DFT-PBEsol predicts that Al_Ir at the IrAl(110)/α-quartz SiO2(0001) coincidence interface with O-terminated SiO2 (1 antisite/1.27 nm², 10:6 surface-cell match, twist angle 0°, strain in SiO2 of 1.4% and -0.6%) (remark: the same calculation in r2SCAN missed its lab check; an idealized interface, with no sites tried inside the SiO2; the partner has distorted; the conductor would break within itself first; the fracture surfaces are metastable; the bare oxygen-rich face may have a lower form) has a negative of the Rice–Wang embrittling potency for an antisite atom on the IrAl fracture surface of 0.70 eV.